Computed values

Within r²SCAN ΔSCF on r²SCAN+rVV10 geometries, a Hf atom (bonded to 3 N and 5 C, and to O of the surface) of intact adsorbed HfCp(NMe2)3 on clean Cu2O(111) slab (coverage 0.81 × 10¹⁴ cm⁻²) (remark: not checked against measurements; another termination may be more stable; the surface is metastable, as it has a lower form; partly dissociated, with a bond stretched by over 18%; less sure for a transition metal in a compound) is found to have an initial-state part of the Hf 4f7/2 shift (relative to Hf bonded to 3 N and 5 C in gaseous HfCp(NMe2)3) of 2.27 eV.